Formula	Case	Functional	Remark	Result
In-Zn-O in the amorphous phase (In:Zn at. ratio 1:3)	13 O atoms (those within 4 Å of the defect) at an O vacancy (charge +2; the missing O was bonded to 4 Zn; nearest metals Zn at 2.2 Å, Zn at 2.4 Å, Zn at 2.5 Å, Zn at 2.8 Å and Zn at 3.5 Å)	r²SCAN	not checked against measurements; a learned potential made the glass; without the cell's charged background, about 0.2 eV higher per unit of positive charge	average initial-state O 1s core-level binding energy shift relative to the same atoms in the defect-free structure 0.25 eV
In-Zn-O in the amorphous phase (In:Zn at. ratio 5:1)	10 O atoms (those within 4 Å of the defect) at interstitial H (charge -1; as H on metal; nearest metals Zn at 1.7 Å, In at 2.2 Å, In at 2.4 Å, Zn at 3.1 Å and In at 3.1 Å)	r²SCAN	not checked against measurements; a learned potential made the glass; usually not the lowest form at this charge; includes a lasting rearrangement of the glass; without the cell's charged background, about 0.2 eV higher per unit of positive charge	average initial-state O 1s core-level binding energy shift relative to the same atoms in the defect-free structure 0.02 eV
amorphous indium gallium zinc oxide with an atomic ratio of In:Ga:Zn = 1:4:1	14 O atoms (those within 4 Å of the defect) at an O vacancy holding one H (charge +1; as H on metal; the missing O was bonded to 1 In and 2 Ga; nearest metals Ga at 2.1 Å, In at 2.5 Å, Ga at 2.6 Å, Ga at 3.2 Å and Ga at 3.4 Å)	r²SCAN	not checked against measurements; a learned potential made the glass; without the cell's charged background, about 0.2 eV higher per unit of positive charge	average initial-state O 1s core-level binding energy shift relative to the same atoms in the defect-free structure 0.14 eV
In-Ga-O in the amorphous phase (In:Ga at. ratio 1:5)	12 O atoms (those within 4 Å of the defect) at an O vacancy (charge 0; the missing O was bonded to 3 Ga; nearest metals Ga at 1.4 Å, Ga at 1.7 Å, Ga at 2.8 Å, Ga at 3.1 Å and Ga at 3.3 Å)	r²SCAN	not checked against measurements; a learned potential made the glass; includes a lasting rearrangement of the glass	average initial-state O 1s core-level binding energy shift relative to the same atoms in the defect-free structure -0.14 eV
Ga-Zn-O in the amorphous phase (Ga:Zn at. ratio 1:2)	13 O atoms (those within 4 Å of the defect) at an O vacancy (charge +2; the missing O was bonded to 1 Ga and 3 Zn; nearest metals Zn at 2.3 Å, Zn at 2.4 Å, Zn at 2.7 Å, Ga at 3.0 Å and Ga at 3.5 Å)	r²SCAN	not checked against measurements; a learned potential made the glass; without the cell's charged background, about 0.2 eV higher per unit of positive charge	average initial-state O 1s core-level binding energy shift relative to the same atoms in the defect-free structure 0.09 eV
amorphous indium gallium zinc oxide with an atomic ratio of In:Ga:Zn = 1:1:2	12 O atoms (those within 4 Å of the defect) at an O vacancy (charge +2; the missing O was bonded to 2 In and 2 Zn; nearest metals Zn at 2.3 Å, In at 2.3 Å, In at 2.3 Å, Zn at 2.8 Å and Zn at 3.2 Å)	r²SCAN	not checked against measurements; a learned potential made the glass; without the cell's charged background, about 0.2 eV higher per unit of positive charge	average initial-state O 1s core-level binding energy shift relative to the same atoms in the defect-free structure 0.47 eV
amorphous indium gallium zinc oxide with an atomic ratio of In:Ga:Zn = 2:1:2	13 O atoms (those within 4 Å of the defect) at interstitial H (charge -1; as H on metal; nearest metals Zn at 1.6 Å, In at 1.9 Å, Ga at 3.4 Å, Zn at 3.5 Å and Zn at 3.5 Å)	r²SCAN	not checked against measurements; a learned potential made the glass; usually not the lowest form at this charge; without the cell's charged background, about 0.2 eV higher per unit of positive charge	average initial-state O 1s core-level binding energy shift relative to the same atoms in the defect-free structure -0.04 eV
Ga-Zn-O in the amorphous phase (Ga:Zn at. ratio 1:1)	13 O atoms (those within 4 Å of the defect) at an O vacancy (charge 0; the missing O was bonded to 1 Ga and 2 Zn; nearest metals Ga at 1.5 Å, Zn at 1.8 Å, Zn at 2.1 Å, Ga at 2.8 Å and Ga at 3.3 Å)	r²SCAN	not checked against measurements; a learned potential made the glass	average initial-state O 1s core-level binding energy shift relative to the same atoms in the defect-free structure 0.00 eV
InGaZnO₄ in the amorphous state	11 O atoms (those within 4 Å of the defect) at interstitial H (charge -1; as H on metal; nearest metals Zn at 1.6 Å, In at 1.9 Å, Zn at 2.5 Å, Ga at 3.5 Å and Ga at 3.5 Å)	r²SCAN	not checked against measurements; a learned potential made the glass; usually not the lowest form at this charge; without the cell's charged background, about 0.2 eV higher per unit of positive charge	average initial-state O 1s core-level binding energy shift relative to the same atoms in the defect-free structure -0.22 eV
amorphous indium gallium zinc oxide with an atomic ratio of In:Ga:Zn = 2:3:1	9 non-hydroxyl O atoms (those within 4 Å of the defect) at interstitial H (charge +1; as a hydroxyl; nearest metals In at 2.5 Å, In at 2.6 Å, In at 2.8 Å, In at 2.9 Å and Ga at 3.1 Å)	r²SCAN	not checked against measurements; a learned potential made the glass; without the cell's charged background, about 0.2 eV higher per unit of positive charge	average initial-state O 1s core-level binding energy shift relative to the same atoms in the defect-free structure 0.11 eV
Ga-Zn-O in the amorphous phase (Ga:Zn at. ratio 5:1)	13 O atoms (those within 4 Å of the defect) at an O vacancy (charge 0; the missing O was bonded to 3 Ga; nearest metals Ga at 1.3 Å, Ga at 1.4 Å, Ga at 3.0 Å, Ga at 3.2 Å and Ga at 3.5 Å)	r²SCAN	not checked against measurements; a learned potential made the glass; includes a lasting rearrangement of the glass	average initial-state O 1s core-level binding energy shift relative to the same atoms in the defect-free structure -0.02 eV
In-Ga-O in the amorphous phase (In:Ga at. ratio 2:1)	14 O atoms (those within 4 Å of the defect) at an O vacancy (charge 0; the missing O was bonded to 2 In and 1 Ga; nearest metals Ga at 1.6 Å, In at 1.9 Å, In at 2.6 Å, Ga at 3.1 Å and In at 3.6 Å)	r²SCAN	not checked against measurements; a learned potential made the glass	average initial-state O 1s core-level binding energy shift relative to the same atoms in the defect-free structure -0.01 eV
amorphous indium gallium zinc oxide with an atomic ratio of In:Ga:Zn = 3:2:1	12 O atoms (those within 4 Å of the defect) at an O vacancy (charge +2; the missing O was bonded to 1 In and 2 Ga; nearest metals In at 2.2 Å, Ga at 2.4 Å, Ga at 3.2 Å, In at 3.7 Å and Ga at 3.8 Å)	r²SCAN	not checked against measurements; a learned potential made the glass; without the cell's charged background, about 0.2 eV higher per unit of positive charge	average initial-state O 1s core-level binding energy shift relative to the same atoms in the defect-free structure 0.15 eV
amorphous In-Ga-Zn oxide (In:Ga:Zn = 4:1:1)	11 non-hydroxyl O atoms (those within 4 Å of the defect) at interstitial H (charge +1; as a hydroxyl; nearest metals In at 2.5 Å, In at 2.5 Å, In at 2.8 Å, In at 3.0 Å and In at 3.3 Å)	r²SCAN	not checked against measurements; a learned potential made the glass; without the cell's charged background, about 0.2 eV higher per unit of positive charge	average initial-state O 1s core-level binding energy shift relative to the same atoms in the defect-free structure 0.10 eV
amorphous In-Ga-Zn oxide (In:Ga:Zn = 10:1:1)	20 non-hydroxyl O atoms (those within 4 Å of the defect) at an O vacancy holding two H (charge +2; as one H on metal and a hydroxyl; the missing O was bonded to 3 In and 1 Ga; nearest metals Ga at 1.8 Å, In at 2.2 Å, In at 2.5 Å, In at 2.8 Å and In at 3.6 Å)	r²SCAN	not checked against measurements; a learned potential made the glass; includes a lasting rearrangement of the glass; without the cell's charged background, about 0.2 eV higher per unit of positive charge	average initial-state O 1s core-level binding energy shift relative to the same atoms in the defect-free structure 0.07 eV
amorphous indium gallium zinc oxide with an atomic ratio of In:Ga:Zn = 1:3:2	17 O atoms (those within 4 Å of the defect) at an O vacancy holding one H (charge -1; as H on metal; the missing O was bonded to 2 Ga and 1 Zn; nearest metals Ga at 1.5 Å, Ga at 1.6 Å, Zn at 2.0 Å, Ga at 3.5 Å and Zn at 3.5 Å)	r²SCAN	not checked against measurements; a learned potential made the glass; metals trap two of the electrons, and in HSE06 such forms are almost never as stable as charge +1; without the cell's charged background, about 0.2 eV higher per unit of positive charge	average initial-state O 1s core-level binding energy shift relative to the same atoms in the defect-free structure -0.17 eV
In-Zn-O in the amorphous phase (In:Zn at. ratio 2:1)	12 O atoms (those within 4 Å of the defect) at an O vacancy holding one H (charge -1; as H on metal; the missing O was bonded to 2 In and 2 Zn; nearest metals Zn at 2.1 Å, Zn at 2.2 Å, In at 2.5 Å, In at 2.5 Å and In at 3.2 Å)	r²SCAN	not checked against measurements; a learned potential made the glass; the structure isn't a minimum in HSE06; it may ionize in a larger cell; metals trap two of the electrons, and in HSE06 such forms are almost never as stable as charge +1; includes a lasting rearrangement of the glass; without the cell's charged background, about 0.2 eV higher per unit of positive charge	average initial-state O 1s core-level binding energy shift relative to the same atoms in the defect-free structure 0.04 eV
amorphous indium gallium zinc oxide with an atomic ratio of In:Ga:Zn = 2:1:3	90 O atoms, defect-free, quenched sample 3	r²SCAN	not checked against measurements; a learned potential made the glass	O 1s XPS binding energy shift from the all-O average (initial-state approximation, mean of the 5 sites bonded to 3 In and 1 Zn) -0.08 eV; mean initial-state O 1s BE shift from the all-site mean for the 3 sites with 1 In, 1 Ga and 1 Zn nearest neighbours -0.12 eV; mean initial-state O 1s BE shift from the all-site mean for the 7 sites with 1 In, 1 Ga and 2 Zn nearest neighbours 0.21 eV; O 1s XPS binding energy shift from the all-O average (initial-state approximation, mean of the 5 sites bonded to 1 In and 2 Zn) -0.16 eV; O 1s XPS binding energy shift from the all-O average (initial-state approximation, mean of the 10 sites bonded to 1 In and 3 Zn) -0.02 eV
amorphous Al₂O₃ layer between (001)-oriented TaN electrodes	model's 16 O atoms bonded to four Al in the amorphous Al2O3 in a stack	PBEsol on r2SCAN geometries	atoms' shifts narrowly missed their lab check; one small model of the interface; the stack has a lower, rebuilt form; the shift's zero is unsure by a few tenths of an eV	O 1s ΔBE (initial state, mean) vs. the a-Al₂O₃ average at 3–5.5 Å from the metal 0.29 eV; min. initial-state O 1s BE shift vs. the mean BE in a-Al₂O₃, 3–5.5 Å from the metal -0.64 eV; maximum initial-state contribution to the O 1s binding-energy shift, measured from the mean line 3 to 5.5 Å into the amorphous Al₂O₃ from the metal 0.85 eV
In-Ga-O in the amorphous phase (In:Ga at. ratio 1:1)	12 non-hydroxyl O atoms (those within 4 Å of the defect) at interstitial H (charge -1; as a hydroxyl; nearest metals Ga at 2.6 Å, In at 2.7 Å, In at 2.9 Å, In at 2.9 Å and Ga at 2.9 Å)	r²SCAN	not checked against measurements; a learned potential made the glass; metals trap two of the electrons, and in HSE06 such forms are almost never as stable as charge +1; without the cell's charged background, about 0.2 eV higher per unit of positive charge	average initial-state O 1s core-level binding energy shift relative to the same atoms in the defect-free structure -0.04 eV
In-Ga-O in the amorphous phase (In:Ga at. ratio 1:2)	14 O atoms (those within 4 Å of the defect) at interstitial H (charge -1; as H on metal; nearest metals Ga at 1.8 Å, In at 2.0 Å, In at 2.7 Å, Ga at 3.2 Å and In at 3.4 Å)	r²SCAN	not checked against measurements; a learned potential made the glass; usually not the lowest form at this charge; without the cell's charged background, about 0.2 eV higher per unit of positive charge	average initial-state O 1s core-level binding energy shift relative to the same atoms in the defect-free structure -0.18 eV
In-Zn-O in the amorphous phase (In:Zn at. ratio 1:2)	12 O atoms (those within 4 Å of the defect) at an O vacancy (charge +2; the missing O was bonded to 2 In and 2 Zn; nearest metals In at 2.2 Å, Zn at 2.2 Å, In at 2.3 Å, Zn at 2.8 Å and Zn at 3.4 Å)	r²SCAN	not checked against measurements; a learned potential made the glass; without the cell's charged background, about 0.2 eV higher per unit of positive charge	average initial-state O 1s core-level binding energy shift relative to the same atoms in the defect-free structure 0.10 eV
amorphous In-Ga-Zn oxide (In:Ga:Zn = 3:1:2)	14 O atoms (those within 4 Å of the defect) at an O vacancy (charge 0; the missing O was bonded to 1 In and 2 Zn; nearest metals Zn at 1.7 Å, Zn at 1.8 Å, In at 1.8 Å, In at 3.2 Å and Ga at 3.5 Å)	r²SCAN	not checked against measurements; a learned potential made the glass	average initial-state O 1s core-level binding energy shift relative to the same atoms in the defect-free structure 0.02 eV
amorphous-SiO₂/β-Ga₂O₃(001) stack	model's 72 O atoms bonded to two Si in the amorphous SiO2 in a stack	PBEsol on HSE06 geometries	atoms' shifts narrowly missed their lab check; one small model of the interface; includes this model's interface dipole	mean initial-state O 1s binding-energy shift (relative to the mean line inside the β-Ga2O3) -0.59 eV; lowest initial-state O 1s binding-energy shift (relative to the mean line inside the β-Ga2O3) -0.94 eV; highest initial-state O 1s binding-energy shift (relative to the mean line inside the β-Ga2O3) 0.19 eV